{"formula": "an isolated pair of neutral Ca and Kr atoms", "case": "lowest electronic state found, the interaction energy over the bare nuclei's repulsion", "xc": "scalar-relativistic r²SCAN", "remark": "not checked against measurements", "screening function φ(3.25 Å)": 5.9e-05, "screening function φ(3.5 Å)": 4.11e-05, "screening function φ(3.75 Å)": 2.73e-05, "screening function φ(4 Å)": 1.65e-05}
{"formula": "two-atom system of uncharged O and Tl in free space", "case": "lowest electronic state found, the interaction energy over the bare nuclei's repulsion", "xc": "scalar-relativistic r²SCAN", "remark": "not checked against measurements; lacks spin-orbit coupling, which matters here", "screening function φ(0.8 Å)": 0.0168, "screening function φ(0.9 Å)": 0.0116, "screening function φ(1 Å)": 0.00791, "screening function φ(1.1 Å)": 0.00526, "screening function φ(1.2 Å)": 0.00333, "screening function φ(1.3 Å)": 0.00196}
{"formula": "an isolated pair of neutral Sb and Os atoms", "case": "lowest electronic state found, the interaction energy over the bare nuclei's repulsion", "xc": "scalar-relativistic r²SCAN", "remark": "not checked against measurements", "screening function φ(0.9 Å)": 0.00773, "screening function φ(1 Å)": 0.00545}
{"formula": "two-atom system of uncharged Rh and Pd in free space", "case": "lowest electronic state found, the interaction energy over the bare nuclei's repulsion", "xc": "scalar-relativistic r²SCAN", "remark": "not checked against measurements", "screening function φ(0.8 Å)": 0.0150, "screening function φ(0.9 Å)": 0.00997, "screening function φ(1 Å)": 0.00674, "screening function φ(1.1 Å)": 0.00463, "screening function φ(1.2 Å)": 0.00319, "screening function φ(1.3 Å)": 0.00215}
{"formula": "two-atom system of uncharged Rh and Ir in free space", "case": "lowest electronic state found, the interaction energy over the bare nuclei's repulsion", "xc": "scalar-relativistic r²SCAN", "remark": "not checked against measurements; lacks spin-orbit coupling, which matters here", "screening function φ(1.8 Å)": 9.87e-06, "screening function φ(2 Å)": -0.000113, "screening function φ(2.2 Å)": -0.000156}
{"formula": "two-atom system of uncharged Ne and I in free space", "case": "lowest electronic state found, the interaction energy over the bare nuclei's repulsion", "xc": "scalar-relativistic r²SCAN", "remark": "not checked against measurements", "screening function φ(0.5 Å)": 0.0675, "screening function φ(0.6 Å)": 0.0468, "screening function φ(0.7 Å)": 0.0338, "screening function φ(0.8 Å)": 0.0245, "screening function φ(0.9 Å)": 0.0172, "screening function φ(1 Å)": 0.0119}
{"formula": "two-atom system of uncharged Ga and Ag in free space", "case": "lowest electronic state found, the interaction energy over the bare nuclei's repulsion", "xc": "scalar-relativistic r²SCAN", "remark": "not checked against measurements", "screening function φ(2.2 Å)": -0.000175}
{"formula": "two-atom system of uncharged Co and Ag in free space", "case": "lowest electronic state found, the interaction energy over the bare nuclei's repulsion", "xc": "scalar-relativistic r²SCAN", "remark": "not checked against measurements; r2SCAN's free Co atom has a configuration that isn't the lowest in CCSD(T)", "screening function φ(1 Å)": 0.00721, "screening function φ(1.1 Å)": 0.00506, "screening function φ(1.2 Å)": 0.00353, "screening function φ(1.3 Å)": 0.00243, "screening function φ(1.4 Å)": 0.00166, "screening function φ(1.5 Å)": 0.00110}
{"formula": "two-atom system of uncharged N and Os in free space", "case": "lowest electronic state found, the interaction energy over the bare nuclei's repulsion", "xc": "scalar-relativistic r²SCAN", "remark": "not checked against measurements", "screening function φ(0.5 Å)": 0.0519, "screening function φ(0.6 Å)": 0.0341, "screening function φ(0.7 Å)": 0.0220}
{"formula": "two-atom system of uncharged C and Na in free space", "case": "lowest electronic state found, the interaction energy over the bare nuclei's repulsion", "xc": "scalar-relativistic r²SCAN", "remark": "not checked against measurements", "screening function φ(0.07 Å)": 0.638, "screening function φ(0.1 Å)": 0.544, "screening function φ(0.125 Å)": 0.478, "screening function φ(0.15 Å)": 0.422, "screening function φ(0.2 Å)": 0.337, "screening function φ(0.25 Å)": 0.280}
{"formula": "two-atom system of uncharged Sn and Os in free space", "case": "lowest electronic state found, the interaction energy over the bare nuclei's repulsion", "xc": "scalar-relativistic r²SCAN", "remark": "not checked against measurements", "screening function φ(0.9 Å)": 0.00763, "screening function φ(1 Å)": 0.00536}
{"formula": "two-atom system of uncharged Cl and As in free space", "case": "lowest electronic state found, the interaction energy over the bare nuclei's repulsion", "xc": "scalar-relativistic r²SCAN", "remark": "not checked against measurements", "screening function φ(1.1 Å)": 0.00854, "screening function φ(1.2 Å)": 0.00591, "screening function φ(1.3 Å)": 0.00390, "screening function φ(1.4 Å)": 0.00240, "screening function φ(1.5 Å)": 0.00132, "screening function φ(1.6 Å)": 0.000549}